- Na3Mg2NpSe6 (sodium magnesium neptunium selenide) (C2/m, No. 12): DFT (r2SCAN) formation energy per atom -1.43 eV per atom